{"formula": "C6H4Br2O2S", "sg": "Pc", "case": "+2% biaxial strain in the (001) plane, other dimensions held", "xc": "r²SCAN+D3(BJ)", "electron effective mass [m_e]": 1.00}
{"formula": "HgB₂C₈N₈", "sg": "P3̄m1", "xc": "r²SCAN+D3(BJ)", "electron effective mass [m_e]": 1.31}
{"formula": "BaTiS₄", "sg": "C2/c", "case": "(100) plane strained biaxially by +2%", "xc": "PBEsol", "electron effective mass [m_e]": 2.59}
{"formula": "BaCdAsF", "sg": "P4/nmm", "case": "[001] axis strained by +1.5%, remaining dimensions unchanged", "xc": "LDA", "electron effective mass [m_e]": 0.23}
{"formula": "CsLi3Ta4O12", "sg": "Im-3", "xc": "PBEsol", "electron effective mass [m_e]": 0.48}
{"formula": "SrSbS₄", "sg": "P1̄", "case": "+3% biaxial strain in (001), no Poisson relaxation", "xc": "PBEsol", "electron effective mass [m_e]": 0.48}
{"formula": "Na₂Al₂SeS₃", "sg": "C2", "xc": "PBEsol+D3", "electron effective mass [m_e]": 0.26}
{"formula": "Y4Ag4Se3STe4", "sg": "Pm", "xc": "HSE06", "remark": "doubtful", "electron effective mass [m_e]": 0.58}